Computed values

Ti₃Pd₂PtIn₃ (P6̄2m) | LAK (remark: doubtful: it includes the strain energy of another functional's geometry) | energy of mixing ΔE_mix (reference states: TiPdIn and TiPtIn, both in space group P6̄2m) 7.062 meV/atom